formula & space group & system & measured & method & remark & result \\
\hline
B5P3As2 & Imm2 & P-site Ge (site 2 of 2), 1 in 9 & - & WC & - & theoretical max. energy gap near E_F 1.020 eV; theoretical HOMO-LUMO energy gap ΔE_HL 0.000 eV \\
SnGe7 & P3m1 & neutral missing Ge atom (site 6 of 7), 32-atom cell & - & LDA & doubtful: the moment doesn't fit the electron count, so bands are partly filled on this k-mesh & total magnetization of the cell 0.626 μ_B; highest spin moment of any atom 0.033 μ_B \\
HfS3 & P21/m & 2D sheet, 2 layers & - & LDA & - & electron affinity χ 5.2 eV \\
BiSbSTe2 & C2/m & - & - & PBE+D3(BJ) & - & a-axis length 20.27 angstrom; length of lattice vector b 4.188 angstrom; cell parameter along the c axis 7.242 angstrom; density ρ 6.696 g/cm³; mean nearest-neighbour (NN) spacing 2.867 angstrom; conventional unit-cell parameter β 94.31 ° \\
Lu4IrCuZn2(10-10) surface & R-3m & 5.5 Å film & - & GGA-PBEsol & - & E_surf 1.5 J m-2 \\
t-HfO2(100) surface & - & 7.2 Å film & HfO2 (phase not stated): electron affinity = 2.7 eV & HSE06@PBE & - & electron affinity χ 1.6 eV \\
Pb2SSe & Pm & Se-site As, 25% As & - & GGA-PBEsol & doubtful & total magnetization of the cell 0.000 μ_B; highest spin moment of any atom 0.000 μ_B \\
Ni2CuSn & Cmcm & - & - & GGA-PBE & - & theoretical band gap E_g 0.0 eV \\
InCu3O2(0001) surface & R-3m & 6.5 Å film & - & PBE+U & - & theoretical band gap E_g 1.3 eV \\
LuN(001) surface & Fm-3m & 14.1 Å film & - & GGA-PBEsol & - & WF 3.2 eV \\
CdO(001) surface & Fm-3m & 12.0 Å film & - & GGA-PBE & - & mean nearest-neighbour (NN) spacing 2.381 angstrom; height difference between the highest and lowest nuclei in the film 9.556 angstrom; shortest interatomic distance 2.373 angstrom \\
Ge4SSe3 & - & S-site P in a sheet, 1 in 4 & - & PET-OMat-S (machine-learned potential) & doubtful: it relaxed to a cell whose proportions differ from the given one's by over 8% & energy of substitution 1.1 eV \\
CdMgZn2O4 & Pm & - & - & GGA-PBEsol & - & enthalpy of formation -1.7 eV per atom \\
Ga3Al2AsSb4 & Cm & - & - & GGA-PBEsol & - & a-axis length 7.415 angstrom; length of lattice vector b 4.281 angstrom; cell parameter along the c axis 17.62 angstrom \\
hcp Cd & - & - & a = 2.979, c = 5.618 Å (HCP), density = 8.6 g/cm³ (hexagonal) & GGA-PBEsol & - & a-axis length 2.968 angstrom; cell parameter along the c axis 5.494 angstrom; density ρ 8.906 g/cm³; mean nearest-neighbour (NN) spacing 2.968 angstrom; average distance d_avg from Cd to the 12 nearest atoms 3.103 angstrom \\
Ti2TaNi3Ge3 & Amm2 & - & - & LDA & doubtful: it includes the strain energy of another functional's geometry & enthalpy of formation -0.6 eV per atom \\
HfOs & R-3m & neutral missing Hf atom, under +2% of biaxial strain in the (111) plane, 32-atom cell & - & GGA-PBE & - & density of states N(E) averaged over approximately E_F ± 0.4 eV 0.337 states/eV per atom \\
KSbO3 & R-3 & - & - & RPBE & - & CBM effective mass 0.47 mₑ \\
Cu2O & R-3m & neutral missing Cu atom (4-fold site), 24-atom cell & - & GGA-PBEsol & - & mean outward relaxation of the nearest neighbours around the defect -0.004 angstrom; maximum atomic displacement in the host lattice 0.074 angstrom \\
chalcopyrite AgGaS2 & I-42d & - & a = 5.754, c = 10.3 Å (chalcopyrite), density = 4.72 g/cm³ (chalcopyrite, X-ray) & GGA-PBE & - & a-axis length 5.774 angstrom; cell parameter along the c axis 10.62 angstrom; density ρ 4.533 g/cm³; mean nearest-neighbour (NN) spacing 2.379 angstrom; shortest interatomic distance 2.318 angstrom \\
WMoN2(100) surface & Imm2 & 7.1 Å film & - & GGA-PBE & - & WF 4.5 eV \\
Zr8S12Te3Se & - & 2D sheet & - & GGA-PBEsol & - & mixing energy relative to isostructural Zr2S3Se and Zr2S3Te sheets 1.485 meV atom⁻¹ \\
Hf4Ni4Pb3Si & P-43m & - & - & GGA-PBEsol & - & enthalpy of formation -0.5 eV per atom \\
Sc4InN5 & I4/mmm & - & - & GGA-PBE & doubtful: the gap is so narrow that the bands may be inverted & harmonic average of the effective mass of holes over crystal directions 0.380 mₑ \\